Task: estimate the LDA result for VSSe [P3m1, No. 156] (+1.6% biaxial strain in (0001), no Poisson relaxation).
Answer: density of states within about 0.2 eV of the Fermi energy 0.843 states/eV per atom and highest spin moment of any atom 0.004 μB

Q: What does PBEsol give for Al<sub>2</sub>Ga<sub>2</sub>B<sub>3</sub>As<sub>7</sub> [I-4m2, No. 119]?
A: The mean atomic volume is 18.6 Å³ per atom.

Task: estimate the PBE result for Ba<sub>2</sub>NCl [R-3m, No. 166].
Answer: D<sub>calc</sub> 4.720 g/cc, avg. NN distance r<sub>NN</sub> 2.950 Å, a-axis length 4.141 Å, c 23.03 Å and mean distance d<sub>avg</sub> of the 3 nearest atoms from the Ba site 2.815 Å

Q: What does PW91 give for Ni<sub>2</sub>IrFe [Pmm2, No. 25] (P = 12 GPa)?
A: The total magnetic moment per atom is 0.91 Bohr magnetons per atom.